| Formula | System | Theory | Remark | Result |
|---|---|---|---|---|
| Pd_5 on clean TaC(100) | lowest form found, unreacted with the surface | RPBE | the same calculation in r2SCAN+rVV10 missed its lab check | energy released per atom when isolated adatoms aggregate into the cluster (positive if exothermic) 0.39 eV; energy to remove one atom from the cluster as an isolated adatom 0.54 eV; per-atom atomisation energy of the adsorbed cluster into gas-phase atoms, leaving the clean slab 3.02 eV; energy required to break up into separate 3- and 2-atom clusters on the surface 0.72 eV |
| Sb_4/θ-TaN(0001)-Ta (clean surface, Ta-terminated) | lowest form found, unreacted with the surface | r2SCAN+rVV10 | this method missed its lab check; a much lower form may have been missed; a larger cell may hold a lower, longer shape; the program warned about an electronic state; the slab's magnetism may be an artefact; the heaped form may be barely stable, or a saddle | energy released per atom when isolated adatoms aggregate into the cluster (positive if exothermic) -0.10 eV; energy to remove one atom from the cluster as an isolated adatom -0.11 eV; per-atom atomisation energy of the adsorbed cluster into gas-phase atoms, leaving the clean slab 5.00 eV |
| a 3-atom Ir cluster on fluorinated α-Al2O3(0001), with 15.3 bridging F per nm² | lowest form found, unreacted with the surface | rev-vdW-DF2 | the same calculation in r2SCAN+rVV10 missed its lab check | energy released per atom when isolated adatoms aggregate into the cluster (positive if exothermic) 2.97 eV; energy to remove one atom from the cluster as an isolated adatom 4.07 eV; formation energy per atom with respect to bulk metal 4.57 eV; per-atom atomisation energy of the adsorbed cluster into gas-phase atoms, leaving the clean slab 3.14 eV |
| a 3-atom Mn cluster on monolayer MoS2 | lowest form found, unreacted with the surface | rev-vdW-DF2 | the same calculation in r2SCAN+rVV10 missed its lab check; rests on an intact structure that is metastable against reacting with the surface; its magnetic state differs between methods | energy released per atom when isolated adatoms aggregate into the cluster (positive if exothermic) 0.67 eV; energy to remove one atom from the cluster as an isolated adatom 1.28 eV |
| Mo_3 on clean GaAs(110) | lowest form found, including any reaction with the surface | GGA-PBEsol | the same calculation in r2SCAN+rVV10 missed its lab check; may include a change of the surface itself; an atom lies within the surface; it reacts with the surface, and a lower structure may well be missing | energy released per atom when isolated adatoms aggregate into the cluster (positive if exothermic) 0.76 eV |
| a 2-atom Nb cluster on bare GaN(10-10) | lowest form found, unreacted with the surface | GGA-PBEsol | the same calculation in r2SCAN+rVV10 missed its lab check; the intact adatom is only metastable; rests on an intact structure that is metastable against reacting with the surface | energy released per atom when isolated adatoms aggregate into the cluster (positive if exothermic) 0.10 eV; energy to remove one atom from the cluster as an isolated adatom 0.20 eV |
| 4-atom magnesium cluster on the (111) surface of platinum | lowest form found, unreacted with the surface | r2SCAN+rVV10 | this method missed its lab check; the program warned about an electronic state | energy released per atom when isolated adatoms aggregate into the cluster (positive if exothermic) -0.24 eV; energy to remove one atom from the cluster as an isolated adatom -0.42 eV; formation energy per atom with respect to bulk metal -1.45 eV; per-atom atomisation energy of the adsorbed cluster into gas-phase atoms, leaving the clean slab 3.27 eV; energy required to break up into separate 2- and 2-atom clusters on the surface -0.40 eV |
| Nb_6 adsorbed on TMS-functionalized α-cristobalite SiO2(101) (2.4 O-TMS and 2.4 OH groups per nm²) | lowest form found, unreacted with the surface | GGA-PBEsol | the same calculation in r2SCAN+rVV10 missed its lab check; an atom lies within the surface; may include a change of the surface itself; rests on an intact structure that is metastable against reacting with the surface; a cluster reacted with the surface in this method; the flat form isn't level | energy released per atom when isolated adatoms aggregate into the cluster (positive if exothermic) 4.06 eV; energy to remove one atom from the cluster as an isolated adatom 5.11 eV |